Within r²SCAN, EuCo4P3 in P4/mmm (-2% biaxial strain in the (001) plane) is found to have an electronic DOS in a window of about ±0.2 eV centered on the Fermi energy of 0.471 states/eV per atom, a spin polarisation in the vicinity of the Fermi level of 18.94 %, a largest on-site spin moment of 6.792 Bohr magnetons, a total energy per atom referenced to zero strain of 11.50 meV/atom and a mean in-plane stress σ_∥ (positive = tensile) of -6.704 GPa.
Within PBEsol, Ta3Fe in Pm-3n is found to have an electronic DOS in a window of about ±0.2 eV centered on the Fermi energy of 0.730 states/eV per atom, a Hill shear modulus of 99.08 GPa, an E_VRH of 260.3 GPa, an elastic constant C11 of 458.9 GPa, an elastic constant C12 of 119.3 GPa and an elastic constant C44 of 67.99 GPa.
Within revTPSS, β-niobium hemicarbide (-3% uniaxial strain along [11-20]) is found to have an electronic DOS in a window of about ±0.2 eV centered on the Fermi energy of 0.442 states/eV per atom.
Ti3S3SeTe2 in Cm was studied in rev-vdW-DF2, where its electronic DOS in a window of about ±0.2 eV centered on the Fermi energy equals 0.351 states/eV per atom.
Within LAK, Ru2NiGeSi2 in P4/mmm is found to have an electronic DOS in a window of about ±0.2 eV centered on the Fermi energy of 0.298 states/eV per atom.
Within HSE06, La2Au2AlInGa4 in Pmm2 is found to have an electronic DOS in a window of about ±0.2 eV centered on the Fermi energy of 0.209 states/eV per atom.
Within PBEsol, Lu4AuCu2Ga in R-3m is found to have an electronic DOS in a window of about ±0.2 eV centered on the Fermi energy of 0.601 states/eV per atom, a Hill shear modulus of 38.73 GPa, an E_VRH of 101.7 GPa, an elastic constant C11 of 148.6 GPa, an elastic constant C12 of 65.01 GPa and an elastic constant C13 of 58.49 GPa.
Within HSE06, B2 MnPd in Pm-3m (-2% biaxial strain in the (111) plane) (remark: not the ground state) is found to have an electronic DOS in a window of about ±0.2 eV centered on the Fermi energy of 0.435 states/eV per atom, a spin polarisation in the vicinity of the Fermi level of -36.98 %, a largest on-site spin moment of 4.461 Bohr magnetons, a total energy per atom referenced to zero strain of 10.51 meV/atom and a mean in-plane stress σ_∥ (positive = tensile) of -5.162 GPa. In the lab, unstrained MnPd (CuAuI type, P4/mmm) shows an ordered moment of 4.4 μB (for Mn, 298 K, neutron diffraction).
TaW4Cr4 in I4/mmm (+2% biaxial strain in the (001) plane) was studied in PBEsol, where its electronic DOS in a window of about ±0.2 eV centered on the Fermi energy equals 0.557 states/eV per atom, its total energy per atom referenced to zero strain equals 17.36 meV/atom and its mean in-plane stress σ_∥ (positive = tensile) equals 9.775 GPa.
Mg3LiHg2 in P4/mmm was studied in MN12-SX, where its electronic DOS in a window of about ±0.2 eV centered on the Fermi energy equals 0.250 states/eV per atom.
Within r²SCAN, GaCoF6 in R-3 (at 7.5 GPa) is found to have an electronic DOS in a window of about ±0.2 eV centered on the Fermi energy of 0.625 states/eV per atom, a spin polarisation in the vicinity of the Fermi level of -100 % and a largest on-site spin moment of 3.240 Bohr magnetons.
niobium(II) oxide in P-6m2 was studied in optB86b-vdW, where its electronic DOS in a window of about ±0.2 eV centered on the Fermi energy equals 0.529 states/eV per atom and its Fermi velocity averaged over the Fermi surface equals 6.084 10⁵ m/s.
SrMgHg2In2 in P-3m1 (on the lattice of SrMgAg2In2) was studied in WC, where its electronic DOS in a window of about ±0.2 eV centered on the Fermi energy equals 0.359 states/eV per atom.
Ta5Sb in Cmmm was studied in HISS+SOC, where its electronic DOS in a window of about ±0.2 eV centered on the Fermi energy equals 0.550 states/eV per atom.
Nb3TiC2Ge2 in P3m1 was studied in HSE06, where its electronic DOS in a window of about ±0.2 eV centered on the Fermi energy equals 0.387 states/eV per atom, its Hill shear modulus equals 98.65 GPa, its E_VRH equals 253.9 GPa, its elastic constant C11 equals 284.1 GPa, its elastic constant C12 equals 145.1 GPa and its elastic constant C13 equals 155.3 GPa.
V2Sn in Cmcm was studied in r2SCAN+D3(BJ)-ATM, where its electronic DOS in a window of about ±0.2 eV centered on the Fermi energy equals 0.697 states/eV per atom.
Within r2SCAN+rVV10, WTi2S6 in C2/m is found to have an electronic DOS in a window of about ±0.2 eV centered on the Fermi energy of 0.457 states/eV per atom.
β-elemental tin (+2.25% shear strain between [110] and [001]) was studied in revTPSS, where its electronic DOS in a window of about ±0.2 eV centered on the Fermi energy equals 0.458 states/eV per atom, its Fermi velocity averaged over the Fermi surface equals 13.03 10⁵ m/s, its total energy per atom referenced to zero strain equals 0.817 meV/atom and its shear stress equals 0.450 GPa.
FeMnPtAu5 in Pmm2 was studied in SOGGA, where its electronic DOS in a window of about ±0.2 eV centered on the Fermi energy equals 0.670 states/eV per atom, its spin polarisation in the vicinity of the Fermi level equals -55.62 % and its largest on-site spin moment equals 3.744 Bohr magnetons.
HfCuSiAs in P4/nmm was studied in HSE06, where its electronic DOS in a window of about ±0.2 eV centered on the Fermi energy equals 0.091 states/eV per atom.
Sn3Si4C3 in R3m was studied in r²SCAN (remark: doubtful), where its electronic DOS in a window of about ±0.2 eV centered on the Fermi energy equals 0.137 states/eV per atom.
Within r²SCAN, InGa3N3Sb in Cm (+1.2% biaxial strain in the (001) plane) (remark: doubtful) is found to have an electronic DOS in a window of about ±0.2 eV centered on the Fermi energy of 0.156 states/eV per atom and a total energy per atom referenced to zero strain of 1.202 meV/atom.
Within r²SCAN, C15 NbCo2 in Fd-3m is found to have an electronic DOS in a window of about ±0.2 eV centered on the Fermi energy of 1.468 states/eV per atom.
Cu3Au-type PtCu3 (+2% biaxial strain in the (110) plane, other dimensions held) was studied in vdW-DF, where its electronic DOS in a window of about ±0.2 eV centered on the Fermi energy equals 0.384 states/eV per atom.
AuS in P63/mmc was studied in LDA (VWN), where its electronic DOS in a window of about ±0.2 eV centered on the Fermi energy equals 0.681 states/eV per atom and its Fermi velocity averaged over the Fermi surface equals 4.818 10⁵ m/s.
Within r²SCAN, Ti5Ni3 in Im-3m is found to have an electronic DOS in a window of about ±0.2 eV centered on the Fermi energy of 1.552 states/eV per atom, a Hill shear modulus of 21.00 GPa, an E_VRH of 60.19 GPa, an elastic constant C11 of 196.8 GPa, an elastic constant C12 of 127.0 GPa and an elastic constant C44 of 14.76 GPa.
Within PBEsol, U2O2Cl5 in Cmmm (remark: doubtful) is found to have an electronic DOS in a window of about ±0.2 eV centered on the Fermi energy of 1.669 states/eV per atom and a spin polarisation in the vicinity of the Fermi level of 100 %.
Within PBEsol+SOC, AgFeIr2 in Fm-3m is found to have an electronic DOS in a window of about ±0.2 eV centered on the Fermi energy of 1.048 states/eV per atom, a largest on-site spin moment of 2.872 Bohr magnetons and a maximum absolute local orbital moment of 0.117 Bohr magnetons.
Within LDA, VZrCN in R3m is found to have an electronic DOS in a window of about ±0.2 eV centered on the Fermi energy of 0.458 states/eV per atom and a Fermi velocity averaged over the Fermi surface of 3.929 10⁵ m/s.
NbAu2 in Immm was studied in BLYP, where its electronic DOS in a window of about ±0.2 eV centered on the Fermi energy equals 0.557 states/eV per atom and its Fermi velocity averaged over the Fermi surface equals 4.107 10⁵ m/s.
SrNi2P2 in I4/mmm (+2.4% biaxial strain in the (110) plane) was studied in HSE06, where its electronic DOS in a window of about ±0.2 eV centered on the Fermi energy equals 0.436 states/eV per atom, its total energy per atom referenced to zero strain equals 6.007 meV/atom and its mean in-plane stress σ_∥ (positive = tensile) equals 2.355 GPa.
Within GAM, Ba2RuMgN in P4/mmm is found to have an electronic DOS in a window of about ±0.2 eV centered on the Fermi energy of 0.659 states/eV per atom, a Hill shear modulus of 23.06 GPa, an E_VRH of 59.35 GPa, an elastic constant C11 of 81.83 GPa, an elastic constant C12 of 1.47 GPa and an elastic constant C13 of 26.28 GPa.